Computed values

Crystal, Symmetry, Case, experiment, Method, Remark, E_f [eV/atom]
orthorhombic aluminum oxychloride, No. 29, -, "AlOCl (orthorhombic): formation enthalpy -793.3 kJ/mol, or -2.741 eV/atom (298 K)", r2SCAN+D3(BJ), -, -2.6
Sc6Pt4AlGa, C2/m, -, -, GAM, doubtful: it includes the strain energy of another functional's geometry, -0.7
hexagonal Sn5Sc3, No. 189, -, -, OFR2, doubtful: it includes the strain energy of another functional's geometry, -0.4
cubic SnNiSc, No. 216, -, -, r2SCAN meta-GGA, -, -0.7
rhombohedral Ag2AuSr, No. 160, -, -, DFT (PBEsol), -, -0.3
NiHfAs2, Pnma, -, -, optB88-vdW, doubtful: it includes the strain energy of another functional's geometry, -0.6
Cu2ZnGeTe4, I-4, -, -, r2SCAN meta-GGA, -, -0.2
CsAlSe2, C2/c, -, -, DFT (PBEsol), -, -1.2
tetragonal Co2SmB2, No. 139, -, -, r2SCAN meta-GGA, -, -0.4
rhombohedral yttrium iodide, No. 148, -, formation enthalpy -598 kJ/mol (298 K), r2SCAN+rVV10, doubtful: it includes the strain energy of another functional's geometry, -1.9
hexagonal GaPtU, No. 189, -, -, DFT-LDA, -, -0.5
Ni3Cu2Al3, P-1, -, -, HSE06 hybrid DFT, doubtful: it includes the strain energy of another functional's geometry, -0.4
Nb4InC2Bi, P-6m2, -, -, r2SCAN meta-GGA, -, -0.4
orthorhombic BaCaCdPBi, No. 36, -, -, PBEsol+D3(BJ), doubtful: it includes the strain energy of another functional's geometry, -0.9
KNaCu2Te2, P-3m1, -, -, SCAN+rVV10, doubtful: it includes the strain energy of another functional's geometry, -0.6
BaGe7As6P6, P-1, -, -, SevenNet-l3i5 (machine-learned potential), -, -0.1
monoclinic Ti2Al2GeO9, No. 12, -, -, r2SCAN meta-GGA, -, -2.8
monoclinic Nb2Y5O12, No. 12, -, -, r2SCAN meta-GGA, -, -3.6
CsZnBr3, C2/m, -, -, GAM, doubtful: it includes the strain energy of another functional's geometry, -1.3
tetragonal GaAl3Li4Se8, No. 119, -, -, DFT (PBEsol), -, -1.0
hexagonal Si3C, No. 187, -, -, PET-OMat-S (machine-learned potential), -, 0.4
La2Ir5Ni5, Pmmm, -, -, r2SCAN-L, doubtful: it includes the strain energy of another functional's geometry, -0.4
hexagonal AlTi4N3, No. 194, -, -, PET-OMat-S (machine-learned potential), -, -1.5
monoclinic SnMgGeO3, No. 8, -, -, SCAN, doubtful: it includes the strain energy of another functional's geometry, -1.7
rhombohedral HgSnSe2, No. 160, -, -, r2SCAN+D3(BJ), -, -0.2
Hf5ZrCo2, Cm, -, -, DFT-LDA, doubtful: it includes the strain energy of another functional's geometry, -0.2
monoclinic Sn5Ca3GeP6, No. 8, -, -, PET-OMat-S (machine-learned potential), doubtful: it includes the strain energy of another functional's geometry, -0.5
orthorhombic TiHfSr4O8, No. 65, -, -, r2SCAN meta-GGA, -, -3.5
tetragonal CuCsF3, No. 140, -, -, HSE06 hybrid DFT, -, -2.1
monoclinic TaHf2SSe5, No. 8, -, -, HSE06+D3(BJ), doubtful: it includes the strain energy of another functional's geometry, -1.3
tetragonal Ba4AsP, No. 123, -, -, MACE-MPA-0 (machine-learned potential), -, -0.8
orthorhombic GST124, No. 55, "two-dimensional structure, 1-layer-thick film", -, HSE06 hybrid DFT, doubtful: it includes the strain energy of another functional's geometry, 0.0